a Pca2_1 HfO2 (011) slab in vacuum (8 cation layers) (polar c axis, coverage of 1 HCl per 37 Å² on each face) was studied in r2SCAN+rVV10 (remark: not checked against measurements; includes the effect of the field from its faces' net charge; it may have no barrier to the lower form; only metastable), where its excess energy per surface area (mean of both faces, relative to the crystal and free HCl at 0 K) equals 1.058 J/m², its energy relative to the bulk monoclinic (P21/c) phase and free HCl at 0 K equals 351.2 meV per cation and its energy above the lowest structure found for this film equals 31 meV per cation. Within ωB97M-V//ωB97X-D3(BJ), gaseous MoO(Me-amd)2 (name: bis(N,N'-dimethylacetamidinato)oxomolybdenum) is found to have a change in the cation's energy on relaxing from the neutral's geometry of -0.21 eV. Within DFT-PBEsol, β′-CuZn (r2SCAN-optimized geometry) is found to have a mean Fermi velocity of 13.6 ×10⁵ m/s. an isolated pair of neutral Mn and Te atoms (lowest electronic state found) was studied in scalar-relativistic r2SCAN, where its highest occupied orbital energy (0.7 Å apart) equals -5.08 eV, its highest occupied orbital energy (0.8 Å apart) equals -4.21 eV, its highest occupied orbital energy (0.9 Å apart) equals -5.87 eV, its highest occupied orbital energy (1 Å apart) equals -5.22 eV, its highest occupied orbital energy (1.1 Å apart) equals -5.11 eV and its highest occupied orbital energy (1.2 Å apart) equals -4.89 eV. vacancy-compensated 12.5 cation% Y-doped HfO2 in the polar Pca21 structure (3.12% of O sites vacant, dopants grouped on neighbouring cation sites) (variable-cell relaxation to zero stress, Hf28Y4O62 supercell) was studied in r2SCAN+rVV10, where its mean Bader charge of Y equals 2.24 e, its mean Bader charge of Hf equals 2.72 e and its mean Bader charge of O equals -1.37 e. the reaction NiO(dmap)* → Ni(dmap)* + O* on Ni(111) (dmap: 1-dimethylamino-2-propoxide) was studied in rev-vdW-DF2 (remark: this method puts whole depositions too far uphill), where its reaction energy (each species adsorbed separately) equals 0.18 eV. B replacing Mg in rock-salt magnesium monoxide (off-centre B configuration, q = -1, n_def = 1 × 10^20 cm^-3, phonon–electron scattering omitted) was studied in r2SCAN + T-matrix and Boltzmann transport (remark: this method missed its lab check on dopants that give free carriers), where its lattice thermal conductivity at 300 K (with only the defect's mass change) equals 51.4 W/(m K). electron-impact ion-pair formation from gas-phase GaH(OH) yielding GaH⁺ and OH⁻ was studied in CCSD(T)//ωB97X-D3(BJ) (remark: not checked against measurements), where its thermochemical threshold energy at 0 K equals 9.63 eV. Within r2SCAN with HSE06 band edges + a hydrogenic model with r2SCAN's band mass, an interstitial Li atom in orthorhombic Ta3N5 (tritantalum pentanitride) (space group Cmcm) (remark: a lower state may be missing) is found to have a transition level above valence band (+1/0) of 2.27 eV and a transition level below conduction band (+1/0) of 0.00 eV. C replacing B in h-boron nitride was studied in r2SCAN+rVV10 with HSE06 band edges (remark: the host's gap may be too narrow; this method missed its lab check), where its transition level above valence band (+1/0) equals 3.47 eV, its transition level below conduction band (+1/0) equals 2.05 eV, its transition level above valence band (0/-1) equals 5.31 eV and its transition level below conduction band (0/-1) equals 0.21 eV. initially clean monoclinic ZrO2(-111) with 6.8 O atoms per nm² replaced by S (1.33 nm² supercell) was studied in r2SCAN+rVV10, where its mean Bader charge before the modification (surface Zr bonded to 2 S of the added atoms) equals 2.65 e, its mean Bader charge after the modification (surface Zr bonded to 2 S of the added atoms) equals 2.50 e, its mean length of the intact back bonds to O before the modification (surface Zr bonded to 2 S of the added atoms) equals 2.149 Å and its mean length of the intact back bonds to O after the modification (surface Zr bonded to 2 S of the added atoms) equals 2.134 Å. Within DFT-r2SCAN, an extra Ru atom in hydrogenated amorphous silicon nitride (SiN:H) with 20% H (charge +3, mean over cells' lowest sites) (remark: the glass is a bond-switching model; charge or spin leaves the guest in some cells; an electronic state is unsure; the guest binds to a flaw of the glass in some cells) is found to have a Bader charge of Ru of 0.77 e and a net spin moment of 1 μB. the gas-phase reaction CuCl(CO) → CuCl + CO was studied in ωB97M(2)//PBE0-D3(BJ) (remark: this method missed its lab check), where its bond dissociation enthalpy at 298 K equals 195.9 kJ/mol. SiClF2* ⟶ SiF2* + Cl* at the Si-terminated (011) facet of IrSi (lattice constants b < a < c) was studied in harmonic transition-state theory on r2SCAN+rVV10//rev-vdW-DF2 (remark: the same calculation in rev-vdW-DF2 missed its lab check on barriers), where its log10 of the forward rate constant in s⁻¹ (200 °C) equals 12.2, its log10 of the forward rate constant in s⁻¹ (300 °C) equals 12.3, its log10 of the forward rate constant in s⁻¹ (400 °C) equals 12.4 and its log10 of the backward rate constant in s⁻¹ (300 °C, per site at unit coverages) equals 6.8. Within B3LYP-D4/C-PCM, the fourth transition state in the aqueous cleavage of the Si-N bond of Si(NH2)(OH)2-NH2 (a cluster model of silicon nitride) by F⁻ (3 further explicit waters, etchant at 1 mol/L, associative path; at this point: Si-N breaks) is found to have a Si-N distance (bond to the leaving group) of 2.482 Å and a magnitude of the imaginary frequency of 128 cm-1. Within PBEsol on rescaled r2SCAN geometries, the V_Si–C complex in cubic CoSi (cobalt monosilicide) (space group P213) (C coordination: 7 Co, incl. E_f(V_Si) vs. elemental Si, C source: CH4, H2 released) (remark: not checked against measurements) is found to have a solution energy (without zero-point energy) of 5.38 eV and a solution energy (with zero-point energy from r2SCAN) of 4.80 eV.